Simulation summary

[HSE06 hybrid DFT] zinc-blende GaP (F-43m), Pd on Ga's site, charge 0, spin 3/2, about Td symmetry, nucleus: P with 1 Pd at 2.36 Å and 3 Ga at 2.36 Å, 2.36 Å from the atom with the most spin, mean of 4 alike (remark: the ground state is unsure): net spin on the atom (in its Voronoi cell) = 0.319 electrons, net s spin on the atom (in its PAW sphere) = 0.015 electrons, net p spin on the atom (in its PAW sphere) = 0.166 electrons, net d spin on the atom (in its PAW sphere) = 0.005 electrons